{"compound": "3C-SiC", "space_group": "No. 216", "system": "(110) in-plane biaxial strain of +1.5%", "method": "GW (G0W0@PBE)", "calculated minimum direct band gap [eV]": 5.313, "expt.": "unstrained SiC (cubic, F-43m): smallest direct gap 6.0 eV (300 K)"}
{"compound": "hexagonal YIn2GaO6", "space_group": "No. 187", "method": "HSE06", "calculated minimum direct band gap [eV]": 3.008}
{"compound": "tetragonal Pb2SnGeF8", "space_group": "No. 99", "system": "at the lattice parameters of Ca2SnGeF8", "method": "HSE06@PBE", "calculated minimum direct band gap [eV]": 4.210}
{"compound": "AuBr", "system": "nanosheet, +1.5% in-plane uniaxial strain perpendicular to the shortest lattice vector", "method": "PBEsol", "calculated minimum direct band gap [eV]": 1.943}